{"formula": "trigonal Gd3Sc4InO12", "sg": "No. 156", "xc": "DFT-PBE", "remark": "doubtful: the cell and its end members may not have kept one structure", "energy of mixing from GdScO3 and ScInO3 in the P-3m1 structure [meV/atom]": 9.126}